Computed values

| Crystal | Symmetry | System | Functional | Remark | Result |
|---|---|---|---|---|---|
| In$_2$Se$_5$ | Cc | valence-band holes | r²SCAN + SOC | - | Seebeck coefficient at 600 K and a carrier concentration of 1e+18 cm⁻³ 679 uV/K; Seebeck coefficient at 600 K and a carrier concentration of 1e+19 cm⁻³ 481 uV/K; Seebeck coefficient at 600 K and a carrier concentration of 1e+20 cm⁻³ 285 uV/K; Seebeck coefficient at 600 K and a carrier concentration of 1e+21 cm⁻³ 107 uV/K |
| SrZrO3 | Pnma | holes | HSE06 + SOC | - | Seebeck coefficient at 600 K and a carrier concentration of 1e+18 cm⁻³ 860 uV/K; Seebeck coefficient at 600 K and a carrier concentration of 1e+19 cm⁻³ 661 uV/K; Seebeck coefficient at 600 K and a carrier concentration of 1e+20 cm⁻³ 463 uV/K; Seebeck coefficient at 600 K and a carrier concentration of 1e+21 cm⁻³ 266 uV/K |
| Zr$_2$NiP$_2$ | P6$_3$/mmc | free carriers (electrons) | r²SCAN + SOC | The undoped crystal's own electrons and holes change the coefficient by 10 μV/K or more up to 10²¹ per cm³ at 300 K, up to 10²¹ at 600 K and up to 10²¹ at 900 K, and the second set's often at heavier doping and lower temperature too. Those values hang on the overlap, and on giving electrons and holes the same relaxation time. r2SCAN can close a real gap. HSE06 gives these bands no gap | Seebeck coefficient at 600 K and a carrier concentration of 1e+18 cm⁻³ -23 uV/K; Seebeck coefficient at 600 K and a carrier concentration of 1e+19 cm⁻³ -23 uV/K; Seebeck coefficient at 600 K and a carrier concentration of 1e+20 cm⁻³ -24 uV/K; Seebeck coefficient at 600 K and a carrier concentration of 1e+21 cm⁻³ -34 uV/K |
| BaCaGe | Pnma | valence-band holes | HSE06 + SOC | - | Seebeck coefficient at 600 K and a carrier concentration of 1e+18 cm⁻³ 611 uV/K; Seebeck coefficient at 600 K and a carrier concentration of 1e+19 cm⁻³ 479 uV/K; Seebeck coefficient at 600 K and a carrier concentration of 1e+20 cm⁻³ 283 uV/K; Seebeck coefficient at 600 K and a carrier concentration of 1e+21 cm⁻³ 116 uV/K |
| SiAs$_4$Se$_8$ | F-43m | free carriers (electrons) | r²SCAN + SOC | The undoped crystal's own electrons and holes change the coefficient by 10 μV/K or more up to 10¹⁹ per cm³ at 900 K, and the second set's often at heavier doping and lower temperature too. Those values hang on the gap, and on giving electrons and holes the same relaxation time. r2SCAN usually makes a gap too narrow. HSE06 gives these bands a gap of 0.98 eV | Seebeck coefficient at 600 K and a carrier concentration of 1e+18 cm⁻³ -506 uV/K; Seebeck coefficient at 600 K and a carrier concentration of 1e+19 cm⁻³ -320 uV/K; Seebeck coefficient at 600 K and a carrier concentration of 1e+20 cm⁻³ -144 uV/K; Seebeck coefficient at 600 K and a carrier concentration of 1e+21 cm⁻³ -38 uV/K |
| SrAl$_2$(P$_2$O$_7$)$_2$ | P-1 | free carriers (electrons) | HSE06 + SOC | - | Seebeck coefficient at 600 K and a carrier concentration of 1e+18 cm⁻³ -524 uV/K; Seebeck coefficient at 600 K and a carrier concentration of 1e+19 cm⁻³ -328 uV/K; Seebeck coefficient at 600 K and a carrier concentration of 1e+20 cm⁻³ -148 uV/K; Seebeck coefficient at 600 K and a carrier concentration of 1e+21 cm⁻³ -40 uV/K |
| ferroelectric Sn$_2$P$_2$S$_6$ | - | valence-band holes | HSE06 + SOC | - | Seebeck coefficient at 600 K and a carrier concentration of 1e+18 cm⁻³ 714 uV/K; Seebeck coefficient at 600 K and a carrier concentration of 1e+19 cm⁻³ 516 uV/K; Seebeck coefficient at 600 K and a carrier concentration of 1e+20 cm⁻³ 319 uV/K; Seebeck coefficient at 600 K and a carrier concentration of 1e+21 cm⁻³ 132 uV/K |
| BaTiSi3O9 | P-6c2 | holes | HSE06 + SOC | - | Seebeck coefficient at 600 K and a carrier concentration of 1e+18 cm⁻³ 760 uV/K; Seebeck coefficient at 600 K and a carrier concentration of 1e+19 cm⁻³ 562 uV/K; Seebeck coefficient at 600 K and a carrier concentration of 1e+20 cm⁻³ 364 uV/K; Seebeck coefficient at 600 K and a carrier concentration of 1e+21 cm⁻³ 171 uV/K |
| Rb$_3$Sb$_2$Br$_9$ | P-3m1 | valence-band holes | r²SCAN + SOC | - | Seebeck coefficient at 600 K and a carrier concentration of 1e+18 cm⁻³ 606 uV/K; Seebeck coefficient at 600 K and a carrier concentration of 1e+19 cm⁻³ 407 uV/K; Seebeck coefficient at 600 K and a carrier concentration of 1e+20 cm⁻³ 211 uV/K; Seebeck coefficient at 600 K and a carrier concentration of 1e+21 cm⁻³ 46 uV/K |
| Hf7ZrO16 | P-1 | holes | r²SCAN + SOC | - | Seebeck coefficient at 600 K and a carrier concentration of 1e+18 cm⁻³ 742 uV/K; Seebeck coefficient at 600 K and a carrier concentration of 1e+19 cm⁻³ 543 uV/K; Seebeck coefficient at 600 K and a carrier concentration of 1e+20 cm⁻³ 345 uV/K; Seebeck coefficient at 600 K and a carrier concentration of 1e+21 cm⁻³ 148 uV/K |
| Na$_2$PtO$_2$ | Immm | free carriers (electrons) | HSE06 + SOC | - | Seebeck coefficient at 600 K and a carrier concentration of 1e+18 cm⁻³ -691 uV/K; Seebeck coefficient at 600 K and a carrier concentration of 1e+19 cm⁻³ -492 uV/K; Seebeck coefficient at 600 K and a carrier concentration of 1e+20 cm⁻³ -296 uV/K; Seebeck coefficient at 600 K and a carrier concentration of 1e+21 cm⁻³ -110 uV/K |
| CaSn$_2$O$_5$ | Cmcm | free carriers (electrons) | r²SCAN + SOC | - | Seebeck coefficient at 600 K and a carrier concentration of 1e+18 cm⁻³ -431 uV/K; Seebeck coefficient at 600 K and a carrier concentration of 1e+19 cm⁻³ -238 uV/K; Seebeck coefficient at 600 K and a carrier concentration of 1e+20 cm⁻³ -84 uV/K |
| SrCa$_2$PN | P4/mmm | valence-band holes | r²SCAN + SOC | The undoped crystal's own electrons and holes change the coefficient by 10 μV/K or more up to 10¹⁸ per cm³ at 900 K, and the second set's often at heavier doping and lower temperature too. Those values hang on the gap, and on giving electrons and holes the same relaxation time. r2SCAN usually makes a gap too narrow. HSE06 gives these bands a gap of 1.17 eV | Seebeck coefficient at 600 K and a carrier concentration of 1e+18 cm⁻³ 484 uV/K; Seebeck coefficient at 600 K and a carrier concentration of 1e+19 cm⁻³ 293 uV/K; Seebeck coefficient at 600 K and a carrier concentration of 1e+20 cm⁻³ 145 uV/K; Seebeck coefficient at 600 K and a carrier concentration of 1e+21 cm⁻³ 69 uV/K |
| BaGe$_4$O$_9$ | P321 | valence-band holes | r²SCAN + SOC | - | Seebeck coefficient at 600 K and a carrier concentration of 1e+18 cm⁻³ 813 uV/K; Seebeck coefficient at 600 K and a carrier concentration of 1e+19 cm⁻³ 615 uV/K; Seebeck coefficient at 600 K and a carrier concentration of 1e+20 cm⁻³ 416 uV/K; Seebeck coefficient at 600 K and a carrier concentration of 1e+21 cm⁻³ 214 uV/K |
| CaS3O10 | P21/c | electrons | r²SCAN + SOC | - | Seebeck coefficient at 600 K and a carrier concentration of 1e+18 cm⁻³ -579 uV/K; Seebeck coefficient at 600 K and a carrier concentration of 1e+19 cm⁻³ -382 uV/K; Seebeck coefficient at 600 K and a carrier concentration of 1e+20 cm⁻³ -192 uV/K; Seebeck coefficient at 600 K and a carrier concentration of 1e+21 cm⁻³ -37 uV/K |
| chalcopyrite ZnSnN$_2$ | I-42d | valence-band holes | r²SCAN + SOC | The undoped crystal's own electrons and holes change the coefficient by 10 μV/K or more up to 10¹⁹ per cm³ at 600 K and up to 10²⁰ at 900 K, and the second set's often at heavier doping and lower temperature too. Those values, of which some even have their sign reversed, hang on the gap, and on giving electrons and holes the same relaxation time. r2SCAN usually makes a gap too narrow. HSE06 gives these bands a gap of 1.18 eV | Seebeck coefficient at 600 K and a carrier concentration of 1e+18 cm⁻³ -3 uV/K; Seebeck coefficient at 600 K and a carrier concentration of 1e+19 cm⁻³ 495 uV/K; Seebeck coefficient at 600 K and a carrier concentration of 1e+20 cm⁻³ 327 uV/K; Seebeck coefficient at 600 K and a carrier concentration of 1e+21 cm⁻³ 146 uV/K |
| SrMgH$_4$ | Cmc2$_1$ | free carriers (electrons) | r²SCAN + SOC | - | Seebeck coefficient at 600 K and a carrier concentration of 1e+18 cm⁻³ -678 uV/K; Seebeck coefficient at 600 K and a carrier concentration of 1e+19 cm⁻³ -480 uV/K; Seebeck coefficient at 600 K and a carrier concentration of 1e+20 cm⁻³ -286 uV/K; Seebeck coefficient at 600 K and a carrier concentration of 1e+21 cm⁻³ -119 uV/K |
| BaBiO$_2$I | Cmcm | free carriers (electrons) | HSE06 + SOC | - | Seebeck coefficient at 600 K and a carrier concentration of 1e+18 cm⁻³ -667 uV/K; Seebeck coefficient at 600 K and a carrier concentration of 1e+19 cm⁻³ -469 uV/K; Seebeck coefficient at 600 K and a carrier concentration of 1e+20 cm⁻³ -273 uV/K; Seebeck coefficient at 600 K and a carrier concentration of 1e+21 cm⁻³ -93 uV/K |
| Ag$_2$CdSiSe$_4$ | I-42m | free carriers (electrons) | r²SCAN + SOC | The undoped crystal's own electrons and holes change the coefficient by 10 μV/K or more up to 10¹⁸ per cm³ at 900 K, and the second set's often at heavier doping and lower temperature too. Those values hang on the gap, and on giving electrons and holes the same relaxation time. r2SCAN usually makes a gap too narrow. HSE06 gives these bands a gap of 1.40 eV | Seebeck coefficient at 600 K and a carrier concentration of 1e+18 cm⁻³ -325 uV/K; Seebeck coefficient at 600 K and a carrier concentration of 1e+19 cm⁻³ -148 uV/K; Seebeck coefficient at 600 K and a carrier concentration of 1e+20 cm⁻³ -48 uV/K |
| ordered YAgTe$_{0.5}$Se$_{1.5}$ | Cm | free carriers (electrons) | r²SCAN + SOC | - | Seebeck coefficient at 600 K and a carrier concentration of 1e+18 cm⁻³ -522 uV/K; Seebeck coefficient at 600 K and a carrier concentration of 1e+19 cm⁻³ -328 uV/K; Seebeck coefficient at 600 K and a carrier concentration of 1e+20 cm⁻³ -158 uV/K; Seebeck coefficient at 600 K and a carrier concentration of 1e+21 cm⁻³ -80 uV/K |
| Au$_3$NbTe$_4$ | P-43m | free carriers (electrons) | r²SCAN + SOC | The undoped crystal's own electrons and holes change the coefficient by 10 μV/K or more up to 10¹⁸ per cm³ at 900 K, and the second set's often at heavier doping and lower temperature too. Those values hang on the gap, and on giving electrons and holes the same relaxation time. r2SCAN usually makes a gap too narrow. HSE06 gives these bands a gap of 1.46 eV | Seebeck coefficient at 600 K and a carrier concentration of 1e+18 cm⁻³ -773 uV/K; Seebeck coefficient at 600 K and a carrier concentration of 1e+19 cm⁻³ -575 uV/K; Seebeck coefficient at 600 K and a carrier concentration of 1e+20 cm⁻³ -377 uV/K; Seebeck coefficient at 600 K and a carrier concentration of 1e+21 cm⁻³ -181 uV/K |
| RuBr3 | Pmmn | holes | HSE06 + SOC | - | Seebeck coefficient at 600 K and a carrier concentration of 1e+18 cm⁻³ 806 uV/K; Seebeck coefficient at 600 K and a carrier concentration of 1e+19 cm⁻³ 610 uV/K; Seebeck coefficient at 600 K and a carrier concentration of 1e+20 cm⁻³ 412 uV/K; Seebeck coefficient at 600 K and a carrier concentration of 1e+21 cm⁻³ 214 uV/K |
| α-BeH$_2$ | - | free carriers (electrons) | HSE06 + SOC | - | Seebeck coefficient at 600 K and a carrier concentration of 1e+18 cm⁻³ -556 uV/K; Seebeck coefficient at 600 K and a carrier concentration of 1e+19 cm⁻³ -360 uV/K; Seebeck coefficient at 600 K and a carrier concentration of 1e+20 cm⁻³ -177 uV/K; Seebeck coefficient at 600 K and a carrier concentration of 1e+21 cm⁻³ -85 uV/K |
| In2AlP3 | I-4m2 | holes | r²SCAN + SOC | - | Seebeck coefficient at 600 K and a carrier concentration of 1e+18 cm⁻³ 604 uV/K; Seebeck coefficient at 600 K and a carrier concentration of 1e+19 cm⁻³ 407 uV/K; Seebeck coefficient at 600 K and a carrier concentration of 1e+20 cm⁻³ 224 uV/K; Seebeck coefficient at 600 K and a carrier concentration of 1e+21 cm⁻³ 96 uV/K |
| Sr4PtTi3O12 | P4/m | electrons | r²SCAN + SOC | - | Seebeck coefficient at 600 K and a carrier concentration of 1e+18 cm⁻³ -552 uV/K; Seebeck coefficient at 600 K and a carrier concentration of 1e+19 cm⁻³ -354 uV/K; Seebeck coefficient at 600 K and a carrier concentration of 1e+20 cm⁻³ -163 uV/K; Seebeck coefficient at 600 K and a carrier concentration of 1e+21 cm⁻³ -77 uV/K |
| Pb2HgO2Cl2 | C2/m | electrons | r²SCAN + SOC | - | Seebeck coefficient at 600 K and a carrier concentration of 1e+18 cm⁻³ -608 uV/K; Seebeck coefficient at 600 K and a carrier concentration of 1e+19 cm⁻³ -412 uV/K; Seebeck coefficient at 600 K and a carrier concentration of 1e+20 cm⁻³ -227 uV/K; Seebeck coefficient at 600 K and a carrier concentration of 1e+21 cm⁻³ -86 uV/K |
| SnO | Pca2$_1$ | free carriers (electrons) | HSE06 + SOC | - | Seebeck coefficient at 600 K and a carrier concentration of 1e+18 cm⁻³ -611 uV/K; Seebeck coefficient at 600 K and a carrier concentration of 1e+19 cm⁻³ -414 uV/K; Seebeck coefficient at 600 K and a carrier concentration of 1e+20 cm⁻³ -230 uV/K; Seebeck coefficient at 600 K and a carrier concentration of 1e+21 cm⁻³ -97 uV/K |
| AgHg$_2$AlS$_4$ | I-42m | valence-band holes | HSE06 + SOC | - | Seebeck coefficient at 600 K and a carrier concentration of 1e+18 cm⁻³ 777 uV/K; Seebeck coefficient at 600 K and a carrier concentration of 1e+19 cm⁻³ 579 uV/K; Seebeck coefficient at 600 K and a carrier concentration of 1e+20 cm⁻³ 381 uV/K; Seebeck coefficient at 600 K and a carrier concentration of 1e+21 cm⁻³ 186 uV/K |
| Cu2WSe4 | P-42m | holes | HSE06 + SOC | - | Seebeck coefficient at 600 K and a carrier concentration of 1e+18 cm⁻³ 678 uV/K; Seebeck coefficient at 600 K and a carrier concentration of 1e+19 cm⁻³ 480 uV/K; Seebeck coefficient at 600 K and a carrier concentration of 1e+20 cm⁻³ 288 uV/K; Seebeck coefficient at 600 K and a carrier concentration of 1e+21 cm⁻³ 122 uV/K |
| layered perovskite NaLaTiO$_4$ | - | valence-band holes | HSE06 + SOC | The holes are so heavy that they may hop rather than move in bands, which the calculation assumes | Seebeck coefficient at 600 K and a carrier concentration of 1e+18 cm⁻³ 857 uV/K; Seebeck coefficient at 600 K and a carrier concentration of 1e+19 cm⁻³ 659 uV/K; Seebeck coefficient at 600 K and a carrier concentration of 1e+20 cm⁻³ 460 uV/K; Seebeck coefficient at 600 K and a carrier concentration of 1e+21 cm⁻³ 261 uV/K |
| Sr$_2$TeF$_2$ | I4/mmm | valence-band holes | HSE06 + SOC | - | Seebeck coefficient at 600 K and a carrier concentration of 1e+18 cm⁻³ 738 uV/K; Seebeck coefficient at 600 K and a carrier concentration of 1e+19 cm⁻³ 539 uV/K; Seebeck coefficient at 600 K and a carrier concentration of 1e+20 cm⁻³ 341 uV/K; Seebeck coefficient at 600 K and a carrier concentration of 1e+21 cm⁻³ 148 uV/K |
| SrB$_2$S$_4$ | R-3 | free carriers (electrons) | HSE06 + SOC | - | Seebeck coefficient at 600 K and a carrier concentration of 1e+18 cm⁻³ -739 uV/K; Seebeck coefficient at 600 K and a carrier concentration of 1e+19 cm⁻³ -541 uV/K; Seebeck coefficient at 600 K and a carrier concentration of 1e+20 cm⁻³ -343 uV/K; Seebeck coefficient at 600 K and a carrier concentration of 1e+21 cm⁻³ -148 uV/K |